At the RPBE on rescaled rev-vdW-DF2 geometries level, substitutional Nb on the Si site 2.8 Å below the Si/Ti-terminated C54-TiSi2(131) surface (unit cell with a < b < c) (remark: the same calculation in rev-vdW-DF2 missed its lab check on pure metals) shows a Nb-for-Si substitution energy vs. solid niobium and silicon of 1.06 eV and a segregation energy E_seg with respect to the same type of site at a depth of 4.6 Å (negative if this site is favoured) of -0.36 eV. According to r²SCAN+rVV10 on rescaled rev-vdW-DF2 geometries, Pt substituting for one Al atom at a depth of 2.9 Å in Al-terminated NiAl(100) (remark: the same calculation in rev-vdW-DF2 missed its lab check on pure metals; the clean slab may be magnetic) has a Pt-for-Al substitution energy vs. solid platinum and aluminum of 0.25 eV. According to r²SCAN+rVV10 on rescaled rev-vdW-DF2 geometries, zinc replacing one host atom in the outermost plane of the copper (100) surface (remark: the same calculation in rev-vdW-DF2 missed its lab check on pure metals) has a Zn-for-Cu substitution energy vs. solid zinc and copper of -0.53 eV and a segregation energy E_seg with respect to the same type of site at a depth of 5.4 Å (negative if this site is favoured) of -0.27 eV. According to r²SCAN, Y on Ta's site in amorphous Ta40W35Si25 (mean over sites) (remark: not checked against measurements; a learned potential made the glass; only 2 sites gave a value) has a site-substitution energy against elemental bulk Y and Ta of 1.49 eV. According to r²SCAN+rVV10 on rescaled rev-vdW-DF2 geometries, substitutional Ni at the Si site 3.4 Å below the Si/Ti-terminated TiSi(210) surface (axes b < c < a) (remark: the same calculation in rev-vdW-DF2 missed its lab check on pure metals) has a substitutional defect formation energy E_f (μ_Ni from ferromagnetic bulk Ni, μ_Si from bulk Si) of 0.87 eV and a segregation energy E_seg with respect to the same type of site at a depth of 5.0 Å (negative if this site is favoured) of -0.07 eV. According to RPBE on rescaled rev-vdW-DF2 geometries, Ni(100) (FM state) with Zr on one Ni site 1.7 Å deep (remark: the same calculation in rev-vdW-DF2 missed its lab check on pure metals) has a formation energy of substitutional Zr on the Ni site, referenced to solid Zr and ferromagnetic solid Ni of -1.06 eV and a segregation energy E_seg with respect to the same type of site at a depth of 5.2 Å (negative if this site is favoured) of -0.18 eV. According to r²SCAN+rVV10 on rescaled rev-vdW-DF2 geometries, Pd(111) with one Pd atom 4.5 Å below the surface replaced by Sc (remark: the same calculation in rev-vdW-DF2 missed its lab check on pure metals) has a Sc-for-Pd substitution energy vs. solid scandium and palladium of -3.94 eV. According to RPBE on rescaled rev-vdW-DF2 geometries, substitutional Hf at the Co site 3.8 Å below the Co/Si-terminated CoSi2(110) surface (hafnium relaxes away from the ideal site) (remark: the same calculation in rev-vdW-DF2 missed its lab check on pure metals) has a formation energy of substitutional Hf on the Co site, referenced to solid Hf and ferromagnetic solid Co of 2.19 eV. According to BEEF-vdW on rescaled rev-vdW-DF2 geometries, Ti(0001) with one Ti atom 4.5 Å below the surface replaced by Rh (remark: the same calculation in rev-vdW-DF2 missed its lab check on pure metals; magnetic, but relaxed without spin) has a Rh-for-Ti substitution energy vs. solid rhodium and titanium of -1.01 eV. According to PBEsol on r²SCAN geometries, Mo-site Na in amorphous MoN (mean of the per-site values) (remark: not checked against measurements; a learned potential made the glass) has a site-substitution energy against elemental bulk Na and Mo of 1.43 eV. At the RPBE on r²SCAN geometries level, Cu-site Ge in amorphous Cu50Zr50 (mean of the per-site values) (remark: not checked against measurements; a learned potential made the glass) shows a site-substitution energy against elemental bulk Ge and Cu of -1.13 eV. At the PBEsol on r²SCAN geometries level, amorphous Ir45Ta55 with one Ta atom replaced by V (mean of the per-site values) (remark: not checked against measurements; a learned potential made the glass; only 2 sites gave a value) shows a site-substitution energy against elemental bulk V and Ta of -0.22 eV. At the r²SCAN+rVV10 on rescaled rev-vdW-DF2 geometries level, Rh in place of one Ru atom 4.2 Å below the Al/Ru-terminated RuAl(110) surface (remark: the same calculation in rev-vdW-DF2 missed its lab check on pure metals; the slab may have a lower magnetic state) shows a Rh-for-Ru substitution energy vs. solid rhodium and ruthenium of -1.06 eV. According to r²SCAN+rVV10 on rescaled rev-vdW-DF2 geometries, substitutional Rh at the Co site 0.9 Å below the Co/Si-terminated CoSi(100) surface (remark: the same calculation in rev-vdW-DF2 missed its lab check on pure metals; the slab may have a lower magnetic state; the clean slab may be magnetic) has a formation energy of substitutional Rh on the Co site, referenced to solid Rh and ferromagnetic solid Co of -0.67 eV. At the BEEF-vdW on rescaled rev-vdW-DF2 geometries level, the Hf_Zr defect 4.3 Å beneath the Si-terminated (021) surface of ZrSi2 (cell axes ordered c < a < b) (remark: the same calculation in rev-vdW-DF2 missed its lab check on pure metals) shows a Hf-for-Zr substitution energy vs. solid hafnium and zirconium of 0.27 eV and a segregation energy E_seg with respect to the same type of site at a depth of 4.6 Å (negative if this site is favoured) of 0.01 eV. At the PBEsol on r²SCAN geometries level, Ta-site Li in amorphous Ta50N32O18 (mean of the per-site values) (remark: not checked against measurements; a learned potential made the glass) shows a site-substitution energy against elemental bulk Li and Ta of -0.14 eV.